binary-encounter-Bethe (BEB) theory on Hartree-Fock orbitals with an ωB97M-V threshold gives gaseous IrBr(CO)2 (name: bromodicarbonyliridium) (remark: not checked against measurements) a total electron-impact ionization cross section Q_ion(10 eV) of 0.0766 Å².
LAK with a full core hole on r2SCAN geometries gives an O atom (neighbours Zn at 1.85 Å (which has 3 O), Zn at 1.93 Å (4 O), In at 2.07 Å (5 O); 3.37 Å from the defect) at an O vacancy (charge +2; the missing O was bonded to 1 Ga and 3 Zn; nearest metals Zn at 2.3 Å, Zn at 2.4 Å, Zn at 2.6 Å, Ga at 3.0 Å and Zn at 3.4 Å) in amorphous indium gallium zinc oxide with an atomic ratio of In:Ga:Zn = 2:1:3 (1 eV broadening, energy scale calibrated to ZnO's measured peak) (remark: such values missed their lab check; a learned potential made the glass) a rising-edge energy at 0.25 Mb in the O K-edge absorption spectrum of 531.55 eV, an O K-edge XAS centroid (528–548 eV) of 538.25 eV, an O K-edge XAS peak position (1st of 4 peaks) of 532.7 eV, a position of the 2nd of 4 oxygen K-edge absorption peaks of 534.7 eV, an energy of the 3rd of 4 peaks in the O K-edge XAS spectrum of 537.5 eV and an O K-edge XAS peak position (4th of 4 peaks) of 541.4 eV.
HSE06 hybrid DFT gives Zr on La's site next to interstitial H in hexagonal La2O3 in P-3m1 (charge +1, spin 1/2, about C1 symmetry, nucleus: La with 7 O at 2.33 to 2.94 Å and 1 H at 2.71 Å, 2.71 Å from the atom with the most spin) (remark: hardly checked against measurements for such a metal; this charge is never the stable one; the isotropic part lacks core polarization) a smallest-magnitude principal value of the HFC tensor A(¹³⁹La) of 36.4 MHz, an intermediate-magnitude principal value of the ¹³⁹La hyperfine tensor of 36.9 MHz and a ¹³⁹La A-tensor principal component (largest in magnitude) of 57.5 MHz.
r2SCAN+rVV10 predicts that the etch step (*C)3Si• + C2F6(g) → (*C)3SiF + CF3(CF2)(g) (the dangling bond taking F from C2F6) on 4H-SiC(0001), with one H on each top Si atom (0.98 nm² cell) (remark: on the hexagonally stacked one of this polytype's two terraces) has a zero-point energy correction to the barrier relative to the adsorbed reactant of -0.06 eV, a ZPE correction to the transition-state energy relative to the separated reactants of -0.05 eV, a change in zero-point energy upon adsorption, before reaction of 0.01 eV and a ZPVE term in ΔEr (sep. reactants → sep. products) of -0.03 eV.
harmonic transition-state theory on rev-vdW-DF2 gives the reaction AlH(EtCp)* → AlH* + (EtCp)* on Al/Ru-terminated RuAl(110) (remark: this method missed its lab check on barriers) a log10 of the site-normalized backward rate constant in s⁻¹ at unit coverages, 300 °C of 8.1.
r2SCAN ΔSCF gives an O atom (neighbours In at 2.07 Å (which has 5 O), In at 2.08 Å (5 O), In at 2.11 Å (5 O); 2.34 Å from the defect) at interstitial H (charge -1; as H on metal; nearest metals In at 1.8 Å, In at 2.1 Å, In at 2.3 Å, In at 2.8 Å and In at 3.5 Å) in amorphous In-Ga oxide (In:Ga = 3:1) (remark: not checked against measurements; a learned potential made the glass; usually not the lowest form at this charge; without the cell's charged background, about 0.2 eV higher per unit of positive charge) an oxygen 1s core-level binding energy minus its mean value in the film without defects of -0.16 eV.
DFT (PBEsol) predicts that the band of the C-H stretch of CH3 bonded to N (the lower in wavenumber of 2 such; one mode per cell) at the reacting site after the step La-O-H* + Hf(NMe2)4 → La-O-Hf(NMe2)3* + HNMe2 (earlier: LaCp3 binds at O-H and loses Cp as CpH, then H2O replaces the grafted group's Cp with OH, releasing CpH (twice)) on hydroxylated α-cristobalite SiO2(101) (single silanols, 4.9 OH/nm²) (1.6 nm² cell) (remark: such values missed their lab check in r2SCAN+rVV10; another conformer than in r2SCAN+rVV10; other bonds also changed, which the equation doesn't show; the product may have lower forms) has a band position (harmonic approximation) of 2835 cm-1.
r2SCAN meta-GGA predicts that the germanium-yttrium pair (Ge_Al–Y_Al) in corundum (Al2O3) (charge -1) (remark: such values missed their lab check) has an initial-state O 1s core-level shift ΔEB with respect to the perfect crystal for the atom at 3.3 Å from the defect centre of -0.56 eV, an initial-state O 1s core-level shift ΔEB with respect to the perfect crystal for the atom at 3.5 Å from the defect centre of -0.59 eV, an initial-state O 1s core-level shift ΔEB with respect to the perfect crystal for the atom at 3.7 Å from the defect centre of -1.05 eV, an initial-state O 1s core-level shift ΔEB with respect to the perfect crystal for the atom at 3.9 Å from the defect centre of -0.65 eV and an initial-state O 1s core-level shift ΔEB with respect to the perfect crystal for the atom at 4.0 Å from the defect centre of -0.58 eV.
r2SCAN meta-GGA gives a regular Zr-O bond near the interface of an orthorhombic Hf0.5Zr0.5O2(100) film on amorphous SiO2 (0.6 Å into the orthorhombic Hf0.5Zr0.5O2 from interface 1, total charge 0, reaction: Zr-O + H2 → Zr-H + H-O) (remark: one path at one site in one model; not checked against measurements) an Ea (forward) of 1.62 eV, a reverse reaction barrier of 0.81 eV and a reaction energy of 0.81 eV.
optB88-vdW//rev-vdW-DF2 gives Si2H6* → SiH3SiH2* + H* on Ru(0001) precovered with 11.8 F/nm² (1.02 nm² cell) (remark: the same calculation in rev-vdW-DF2 missed its lab check on clean surfaces' barriers; the barrier may be too high, as the path starts above the reactants' lowest state; any barrier to entering the layer is left out; an earlier saddle may be higher) an ETS relative to the gas-phase reactant of -0.55 eV.
RPBE ΔSCF on r2SCAN+rVV10 geometries predicts that an As atom (bonded to 3 C, and to Cu of the surface) of intact adsorbed AsMe3 on Cu(111) (clean surface) (coverage 1.14 per nm²) (remark: its lab check passed, but had no case like this; its calibration, in a metal, may not carry over) has an EB(As 3d5/2) (EF = 0, calibrated to one experimental line) of 42.51 eV.
HISS + one-dimensional multiphonon theory with HSE06 coupling predicts that the oxygen-vacancy pair (O_As–V_As) in GaAs (net spin 1 μB at charge -1 and 0 μB at charge -2, in a metastable form at charge -1) (remark: one charge is never the lowest (negative U); the same atoms are lower as another defect; one vibration describes it poorly; such values missed their lab check badly, and real capture can be far faster) has an electron capture cross section by direct multiphonon emission at 300 K for the defect in charge state -1 of 1.3e-16 cm².
r2SCAN+rVV10 gives the etch step (*Si)2(*SiH)SnH + H2O2(g) → (*Si)(*SiH)SnH(OH) + *Si(OH) (H2O2 breaking the Sn-Si back bond; Sn in place of the reacting Si atom) on Si(100)-(2×1), with one H on each dimer atom (1.18 nm² cell) a change in zero-point energy upon adsorption, before reaction of 0.04 eV and a vibrational zero-point correction to the product energy with respect to the infinitely separated reactants of 0.04 eV.
r2SCAN+rVV10 gives one Ti adatom at the A step of Rh(111), the step with a square microfacet (remark: the slab's magnetism may be an artefact) a relative energy of the lower-edge step site (terrace = 0) of -0.896 eV.
r2SCAN meta-GGA predicts that a phosphorus interstitial in TiSi in Pnma, no. 62 (most stable site, P next to 4 Ti and 4 Si, P taken from PH3 with release of H2) (remark: not checked against measurements) has a solution energy without ZPE correction of 3.06 eV and a ZPE-corrected solution energy of 2.89 eV.
HSE06 hybrid DFT gives a chromium dopant on a titanium site in rutile (TiO2) (charge -1, spin 3/2, about D2h symmetry, nucleus: O with 2 Ti at 1.91 Å and 1 Cr at 1.99 Å, 1.99 Å from the atom with the most spin, mean of 2 alike) a local p-channel spin population (PAW-sphere projection) of -0.009 electrons.
HSE06 hybrid DFT gives a calcium dopant on a bismuth site in rhombohedral Bi2Te3 in R-3m, no. 166 a nearest-neighbour Ca–Te distance, charge state -1 of 3.16 Å and a Δr(Ca) from the lattice site, q = -1 of 0.11 Å.
HSE06 on r2SCAN geometries predicts that an In atom (bonded to 5 O; 2.48 Å from the defect) at interstitial H (charge -1; as a hydroxyl; nearest metals In at 2.5 Å, In at 2.5 Å, Zn at 2.5 Å, In at 2.8 Å and In at 3.0 Å) in amorphous In-Ga-Zn oxide (In:Ga:Zn = 4:1:1) (remark: such values missed their lab check, which had only other elements; a learned potential made the glass; metals trap two of the electrons, and in HSE06 such forms are almost never as stable as charge +1; includes a lasting rearrangement of the glass; the sign means little, as η is near 1) has a C_Q(¹¹⁵In) of 220 MHz.
PBEsol on HSE06 geometries predicts that Sr on Hf's site next to Ti on Hf's site in HfZrO4 in Pc (polar orthorhombic phase, Hf and Zr in alternate (001) planes, charge -1, spin 1/2, about C1 symmetry, nucleus: Hf with 7 O at 2.03 to 2.27 Å, 2.08 Å from the atom with the most spin) (remark: this charge is never the stable one; the isotropic part lacks core polarization) has an isotropic hyperfine coupling constant of ¹⁷⁷Hf of -18.7 MHz and a ¹⁷⁷Hf anisotropic hyperfine parameter b (A∥ = a + 2b) of 0.84 MHz.
optB88-vdW//rev-vdW-DF2 gives the reaction CH2CHCHCCH2* → CH2CCHCCH2* + H* on Al/Cu-terminated η2-CuAl(001) (axes b < c < a) (remark: not checked against measurements) a reaction energy relative to isolated adsorbed species, without coadsorbate interactions of 0.58 eV.
LAK on r2SCAN geometries gives an O atom (bonded to 1 In and 2 Zn; 2.55 Å from the defect) at an O vacancy with one H 3.6 Å away (charge -1; as H on metal; the missing O was bonded to 1 In and 3 Zn; the metals nearest to the vacant site are In at 2.0 Å, Zn at 2.1 Å, In at 2.4 Å, In at 2.6 Å and Zn at 3.1 Å) in amorphous In-Zn-O with In:Zn = 1:1 (remark: such values missed their lab check; a learned potential made the glass; it may ionize in a larger cell; metals trap two of the electrons, and in HSE06 such forms are almost never as stable as charge +1) a NQCC C_Q for ¹⁷O of -4.49 MHz.
LAK on r2SCAN geometries gives an O atom (bonded to 4 Zn; 3.84 Å from the defect) at interstitial H (charge +1; as a hydroxyl; nearest metals Zn at 2.2 Å, Zn at 2.4 Å, Zn at 2.6 Å, Zn at 2.7 Å and In at 2.8 Å) in amorphous In-Zn-O with In:Zn = 1:5 (remark: such values missed their lab check; a learned potential made the glass) a NQCC C_Q for ¹⁷O of -3.02 MHz.
HISS gives model 2 of the a-SiO2/a-InGaZnO4 interface with a nearby O vacancy and added S (0.4 Å into the amorphous SiO2 from interface 1) (remark: one site in one model; the defect moves or rebonds away from this site; includes a wider rearrangement of the stack; the same calculation in HSE06 missed its lab check) a +3/+2 trap level above the valence band edge of amorphous InGaZnO4 of 1.47 eV.
r2SCAN meta-GGA predicts that an O atom (bonded to 1 In and 2 Ga; 3.02 Å from the defect) at interstitial H (charge +1; as a hydroxyl; nearest metals Ga at 2.3 Å, Ga at 2.5 Å, Ga at 2.6 Å, In at 2.8 Å and In at 2.9 Å) in amorphous In-Ga-O with In:Ga = 1:2 (remark: not checked against measurements; a learned potential made the glass; without the cell's charged background, about 0.2 eV higher per unit of positive charge; with the core hole its sign may differ) has an initial-state ΔBE(O 1s) vs. the O mean in the defect-free film of 0.11 eV and an initial-state O 1s core-level binding energy shift relative to the same atom in the defect-free structure of 0.05 eV.
r2SCAN+rVV10 on rescaled rev-vdW-DF2 geometries gives near-surface F diffusion into the Si-terminated Mo3Si(110) slab (the most weakly bound atom of an adsorbed layer of 10.3 F atoms/nm² (7 per cell), with the others left on the surface, from its most stable site up to 2.15 Å deep to that 2.15 to 4.3 Å deep) (remark: not checked against measurements) an overall activation energy (no ZPE) of 0.04 eV.
transition-state theory on r2SCAN+rVV10 predicts that the reaction Al-O + H2 → Al-H + H-O of one molecule with one Al-O bond in non-crystalline Al3O3N (at one 1.78 Å bond picked for a low product, with the attacked Al bonded to 4 O and 1 N, and the leaving O to 3 Al at angles of 131° and 134° to the bond) (remark: not checked against measurements; a learned potential made the glass; other bonds change too; rough, as the saddle's unstable mode wasn't resolved; the attacked bond doesn't fully break; no tunnelling or back reaction) has a base-10 logarithm of the ZPE-inclusive rate prefactor in s⁻¹ at 25 °C of 12.2, a base-10 logarithm of the ZPE-inclusive rate prefactor in s⁻¹ at 400 °C of 12.4 and a base-10 logarithm of the ZPE-inclusive rate prefactor in s⁻¹ at 900 °C of 12.4.
harmonic transition-state theory on optB88-vdW//rev-vdW-DF2 predicts that the reaction Co(acac)2* → Co(CH3C(O)CHC(CH2)O)(acac)* + H* on Co/Si-terminated CoSi(100) precovered with 5.1 CH3 per nm² (1.56 nm² cell, acac: acetylacetonate) (remark: the same calculation in rev-vdW-DF2 missed its lab check on clean surfaces' barriers; may be too fast, as any rise to the separated fragments isn't counted) has a log10 of the forward rate constant in s⁻¹ at 200 °C of 2.2, a log10 of the forward rate constant in s⁻¹ at 300 °C of 3.6 and a log10 of the forward rate constant in s⁻¹ at 400 °C of 4.6.
r2SCAN meta-GGA predicts that an O vacancy with added 2 F near the interface of amorphous ZrO2 on amorphous SiO2 (0.3 Å into the amorphous ZrO2 from interface 1) (remark: one site in one model; not checked against measurements) has an interstitial-F binding energy (positive if bound) relative to 2 separate F_i 4.9 Å into amorphous SiO2, Fermi energy at the a-ZrO2 CBM of 2.67 eV.
r2SCAN+rVV10 gives the initially bare β-Si3N4(10-10) surface at an adsorbed H coverage of 13.6 nm⁻² (1.32 nm² cell) (remark: a rebuilt layer, which a real surface needn't reach; from a provisional projection) a mean ICOHP in the starting surface of the silicon–nitrogen back bonds that remain intact, surface Si subsequently bonded to 1 added H of -8.71 eV and an avg. ICOHP (Si–N back bonds, intact), after modification, surface Si bound to 1 added H of -7.89 eV.
r2SCAN meta-GGA predicts that an O atom (bonded to 4 In; 3.43 Å from the defect) at interstitial H (charge +1; as a hydroxyl; nearest metals Zn at 2.3 Å, In at 2.6 Å, In at 2.7 Å, In at 2.8 Å and In at 3.0 Å) in amorphous In-Zn oxide (In:Zn = 2:1) (remark: not checked against measurements; a learned potential made the glass; without the cell's charged background, about 0.2 eV higher per unit of positive charge; with the core hole its sign may differ) has an initial-state ΔBE(O 1s) vs. the O mean in the defect-free film of 0.05 eV and an initial-state O 1s core-level binding energy shift relative to the same atom in the defect-free structure of 0.13 eV.
PBE0-D3(BJ)//ωB97X-D3(BJ) gives the gas-phase protolysis Ti(OH)2Cl2 + H2O → Ti(OH)3Cl + HCl (remark: the same calculation in ωB97M-V missed its lab check on transition metals' reaction enthalpies) a ΔH_rxn at 298 K of 23.7 kJ/mol.
vdW-DF2 predicts that WF6 adsorbed on bare TaC(100) (coverage 0.78 per nm², intact) (remark: the same calculation in r2SCAN+rVV10 missed its lab check) has an adsorption energy E_ads (negative = exothermic) of -2.79 eV.